Computed values

orthorhombic Ca5BC4Cl3 in Cmcm, no. 63 by r2SCAN → effective electron mass in the c direction 0.42 mₑ, conduction-band effective mass along a 0.88 mₑ, electron effective mass along [010] 11 mₑ
monoclinic In2Cr2TiS6 in C2/m, no. 12 by r2SCAN → electron effective mass along [010] 1.9 mₑ, electron effective mass at 2° from [101] 2.6 mₑ, electron effective mass at 16° from [10−1] 5.3 mₑ
monoclinic Na4FeSbO6 in C2, no. 5 by r2SCAN+U → electron effective mass along [010] 2.9 mₑ, electron effective mass m_e* at 2° from a 5.0 mₑ
triclinic C14H17BrCl2N2S in P-1, no. 2 by r2SCAN+rVV10 → electron effective mass at 9° from [1−10] 3.1 mₑ, conduction-band effective mass 25° off the bc-plane normal 6.4 mₑ, electron effective mass m_e* at 13° from c 19 mₑ
AgInGeS4 in I-4 by r2SCAN → m_n* parallel to the (001) plane 0.26 mₑ, effective electron mass in the c direction 0.27 mₑ
monoclinic NaAuCl6 in C2/m, no. 12 by r2SCAN+rVV10 → effective electron mass in the c direction 1.7 mₑ, electron effective mass along [010] 3.0 mₑ
orthorhombic Na2ErWO4(PO4) in Ibca, no. 73 by r2SCAN → conduction-band effective mass along a 1.9 mₑ, electron effective mass along [010] 6.4 mₑ, effective electron mass in the c direction 9.9 mₑ
orthorhombic CsLi2BrCl2 in Cmcm, no. 63 by r2SCAN+rVV10 → conduction-band effective mass along a 0.42 mₑ, electron effective mass along [010] 0.43 mₑ, effective electron mass in the c direction 0.43 mₑ
BaAg2SiSe2S2 in C2 by r2SCAN+rVV10 → electron effective mass along [010] 0.19 mₑ, electron effective mass m_e* at 7° from c 0.26 mₑ, conduction-band effective mass 7° off the bc-plane normal 0.41 mₑ
rhombohedral KPrO2 in R-3m, no. 166 by r2SCAN → m_n* parallel to the (001) plane 0.71 mₑ, effective electron mass in the c direction 0.71 mₑ
Fr4PdSi2O7 in P-1 by r2SCAN → electron effective mass at 20° from [011] 1.9 mₑ, electron effective mass m_e* at 9° from a 5.1 mₑ
monoclinic TlNpBr4 in C2/c, no. 15 by r2SCAN+rVV10 → electron effective mass along [010] 11 mₑ
orthorhombic Cs2PaSe3 in Cmcm, no. 63 by r2SCAN+rVV10 → effective electron mass in the c direction 13 mₑ
TlCdSF in R-3m by r2SCAN+rVV10 → m_n* parallel to the (001) plane 0.24 mₑ, effective electron mass in the c direction 0.90 mₑ
monoclinic NpO(SO4) in C2/c, no. 15 by r2SCAN → effective electron mass in the c direction 0.95 mₑ, effective mass of electrons normal to the (100) plane 16 mₑ
SrNb2O6 in Pbam by r2SCAN → effective electron mass in the c direction 0.38 mₑ, electron effective mass along [010] 1.6 mₑ, conduction-band effective mass along a 2.3 mₑ
triclinic K2Zr7Cl18 in P-1, no. 2 by r2SCAN+rVV10 → conduction-band effective mass 13° off the bc-plane normal 2.4 mₑ, electron effective mass at 21° from [01−1] 6.7 mₑ, electron effective mass at 14° from [011] 16 mₑ
monoclinic Sb7O5F11 in C2, no. 5 by r2SCAN → electron effective mass m_e* at 2° from c 1.3 mₑ, electron effective mass along [010] 4.2 mₑ, conduction-band effective mass 2° off the bc-plane normal 10 mₑ
monoclinic K6SI2Cl2 in C2/m, no. 12 by r2SCAN+rVV10 → electron effective mass m_e* at 8° from a 0.51 mₑ, electron effective mass along [010] 0.52 mₑ, effective electron mass at 8° to the ab-plane normal 0.60 mₑ
monoclinic NaOsOCl4 in C2/m, no. 12 by r2SCAN+rVV10 → electron effective mass m_e* at 4° from a 2.6 mₑ, effective electron mass at 4° to the ab-plane normal 8.2 mₑ, electron effective mass along [010] 28 mₑ
trigonal NiTcBr6 in P-31m, no. 162 by r2SCAN+U+rVV10 → effective electron mass in the c direction 1.1 mₑ
tetragonal Cs5AgBr4 in I4/mmm, no. 139 by r2SCAN+rVV10 → m_n* parallel to the (001) plane 0.30 mₑ
monoclinic Cs3LaAc2S6 in C2/m, no. 12 by r2SCAN+rVV10 → electron effective mass along [010] 0.54 mₑ, electron effective mass m_e* at 7° from a 0.55 mₑ, effective electron mass at 7° to the ab-plane normal 0.59 mₑ
orthorhombic W2O3(PO4)2 in Pnnm, no. 58 by r2SCAN → effective electron mass in the c direction 1.5 mₑ, conduction-band effective mass along a 10 mₑ, electron effective mass along [010] 16 mₑ